Computed values

ωB97M-V//r²SCAN+rVV10 gives the reaction OH* + phenol → OPh* + H2O on a-SiO2 (4.1 OH/nm²) (slab cell with a surface area of 1.45 nm²) (remark: r2SCAN+rVV10 missed its lab check on barriers; one patch of a glass that a learned potential made; the slab has a lower form) a ΔE‡ relative to the separated reactants of 0.42 eV. HSE06-D3(BJ)//r²SCAN+rVV10 predicts that the reaction O-[C4H12NSi]* + WCl5 → O-WCl4* + [C4H12NSi]Cl at a full inhibitor layer of bis(dimethylamino)dimethylsilane (bound by SiMe2(NMe2)2 + H* → SiC4H12N* + C2H7N; 1.8 per nm²), less one molecule per cell, on a-Al2O3 (7.2 OH/nm²) (slab cell with a surface area of 1.11 nm²) (remark: not checked against measurements; an unconfirmed saddle; one patch of a glass that a learned potential made; other bonds change too; the slab has a lower form) has a ΔE‡ relative to the separated reactants of -1.11 eV and an activation energy E_a referenced to the adsorbed state of 1.00 eV. optB88-vdW//r²SCAN+rVV10 predicts that the reaction Mo(CO)6 → MoC6O6(NH2)* (in which the surface's Si-N bond parts, with what it took from the surface in brackets) at a full inhibitor layer of acetylacetone (enol) (bound by Hacac + NH2* → C5H7O2* + NH3; 3.4 per nm²) on amorphous Si3N4 with 4.3 NH2 and 4.3 NH per nm² (1.16 nm² cell) (remark: not checked against measurements; from a constrained structure, not a true saddle; its edge-sharing tetrahedra may be unusually reactive; one patch of a glass that a learned potential made; the slab has a lower form) has a ΔE‡ relative to the separated reactants of 3.83 eV, an activation energy E_a referenced to the adsorbed state of 4.45 eV and an E_TS(inhibited) − E_TS(uninhibited), each at its best site of 2.92 eV. r²SCAN+rVV10 predicts that the reaction [C2H3O2]* + RuCp2 → C5H5* + [C2H3O2]Ru(C5H5)* (RuCp2 = bis(cyclopentadienyl)ruthenium) at a full inhibitor layer of acetic acid (bound by AcOH → C2H3O2* + ½ H2; 7.6 per nm²) on bare (0001) face of ruthenium (slab cell with a surface area of 1.57 nm²) (remark: not checked against measurements; from a constrained structure, not a true saddle) has a ΔE‡ relative to the separated reactants of 5.70 eV and an activation energy E_a referenced to the adsorbed state of 6.08 eV. r²SCAN+rVV10 predicts that the reaction Mo(NtBu)2(NMe2)2 → Mo(NtBu)2(NMe2)* + NMe2* (Mo(NtBu)2(NMe2)2 = bis(tert-butylimido)bis(dimethylamido)molybdenum) at a full inhibitor layer of butanethiol (bound by BuSH → C4H9* + S* + ½ H2; 2.7 per nm²) on bare (110) face of tungsten (slab cell with a surface area of 1.48 nm²) (remark: not checked against measurements; an unconfirmed saddle; the inhibitors move aside, over an unknown barrier) has a ΔE‡ relative to the separated reactants of 0.90 eV, an activation energy E_a referenced to the adsorbed state of 1.78 eV and an E_TS(inhibited) − E_TS(uninhibited), each at its best site of 6.34 eV.